With r²SCAN, we obtain for ThNiP [I41md] a cell volume per atom of 18.3 Å³ per atom.
With r2SCAN+rVV10, we obtain for Na3TaTe4 [P-43m] a cell volume per atom of 51.8 Å³ per atom.
Calculations on NaMgN [P4/nmm, no. 129] with r2SCANh yield a cell volume per atom of 13.4 Å³ per atom.
Calculations on SrMn2N2 [P-3m1, no. 164] with GGA-PBE yield a cell volume per atom of 13.2 Å³ per atom.
Calculations on BaPb2F6 [P-3m1, no. 164] with r²SCAN yield a cell volume per atom of 18.1 Å³ per atom.
With r²SCAN, we obtain for LiLaMg2 [Fm-3m] a cell volume per atom of 26.7 Å³ per atom.
Calculations on TiNi2B2C [I4/mmm, no. 139] with r²SCAN yield a cell volume per atom of 9.5 Å³ per atom.
Calculations on Rb2CuMnCl6 [C2, no. 5] with r2SCAN+U+rVV10 yield a cell volume per atom of 24.8 Å³ per atom.
Calculations on CsAuSn2Sb [I4mm] with r²SCAN yield a cell volume per atom of 30.3 Å³ per atom.
Calculations on CuBe2B [Fm-3m, no. 225] with r2SCANh yield a cell volume per atom of 8.1 Å³ per atom.
With r²SCAN, we obtain for Cs3Pd2P4 [Amm2, no. 38] a cell volume per atom of 36.1 Å³ per atom.
With r2SCAN+rVV10, we obtain for RbTlSe [Pnma, no. 62] a cell volume per atom of 34.9 Å³ per atom.